First-principles data

Task: estimate the DFT-PBE result for orthorhombic HfZrNbN3(010) [Imm2] (4.5 Å film).
Answer: surface energy σ 1.35 J/m²

Q: What does rev-vdW-DF2 give for Cr substituting for V in VCuO4 [Imma] (25% Cr)?
A: The lattice parameter a is 5.696 angstrom, the lattice parameter b is 6.098 angstrom, the c lattice constant is 7.523 angstrom, the average distance from the impurity site to the 2 nearest atoms is 1.638 angstrom and the relative change in volume per atom is -0.647 %.

Q: What does DFT-PBE give for orthorhombic Si3GeSn2(100) [Imm2] (4.2 Å film, hydrogen-capped)?
A: The electron affinity χ is 3.54 eV.

Task: estimate the PBE+D3(BJ) result for a 2D slab of monoclinic ordered GaSe0.5S0.5 [C2/m] (1 layer).
Answer: IP 6.05 eV

Task: estimate the DFT-PBEsol result for trigonal MgHg3S3O [P3m1].
Answer: formation enthalpy -0.56 eV atom⁻¹

Q: What does DFT (LDA) give for a 2D slab of monoclinic Ge4SSeTe2 [P2_1/m] (1 layer) (remark: doubtful: it includes the strain energy of another functional's geometry)?
A: The formation enthalpy is -0.09 eV atom⁻¹.

Q: What does SevenNet-l3i5+D3(BJ) (machine-learned potential) give for trigonal CuInP2Se6 [P-31c]?
A: The volume per atom is 22.4 Å³/atom.

Task: estimate the DFT (LDA) result for bismuth substituting for silicon in rhombohedral MgSiTe3 [R3m] (1 in 7).
Answer: electronic DOS in a window of about ±0.4 eV centered on the Fermi energy 0.578 states/eV per atom

Task: estimate the PBE+D3(BJ) result for monoclinic ordered AlP0.75As0.25(010) [Cm] (5.9 Å film).
Answer: theoretical minimum vertical band gap 0.343 eV

Task: estimate the MACE-MPA-0 (machine-learned potential) result for cubic Mg2Ge(111) (7.3 Å film).
Answer: surface energy σ 0.67 J/m²

Q: What does DFT-PBE give for MnRh [Pm-3m]?
A: The electronic DOS in a window of about ±0.2 eV centered on the Fermi energy is 0.801 states/eV per atom, the spin polarization near E_F is 77.97 % and the maximum site-projected spin moment is 3.425 μB.
In the lab, MnRh (tetragonal CuAu (L1_0) type, P4/mmm) shows an ordered moment of 2.3 μB (for Mn, 77 K, neutron diffraction).

Q: What does PET-MAD-S 1.6 (machine-learned potential) give for germanium substituting for arsenic in cubic Ag3AsS4 [P-43m] (1 in 4)?
A: The substitution energy E_sub is -1.06 eV.

Task: estimate the DFT (LDA) result for trigonal Hf3SSe2Te3 [P3m1] (remark: doubtful: it includes the strain energy of another functional's geometry).
Answer: formation enthalpy -1.11 eV atom⁻¹

Q: What does DFT (LDA) give for monoclinic NaSb [P2_1/c]?
A: The theoretical minimum vertical band gap is 0.545 eV.
Experiment gives it a band gap of 0.82 eV.

Q: What does optB88-vdW give for hexagonal WS2 [P6_3/mmc] (remark: doubtful: it includes the strain energy of another functional's geometry)?
A: The formation enthalpy is -0.97 eV atom⁻¹.
Measurements on it find a formation enthalpy of -259.4 kJ/mol (C7, 298.15 K).

Task: estimate the DFT-PBE result for trigonal VSiC2 [P3m1].
Answer: lattice parameter a 3.122 angstrom and c lattice constant 5.276 angstrom